Computed values

Sn$_{2}$GaIrLa (space group P4/nmm); r²SCAN; D$_{calc}$: 9.04 g/cm3; E$_{coh}$ per atom: 4.70 eV per atom; DOS(E$_{F}$): 0.378 per eV per atom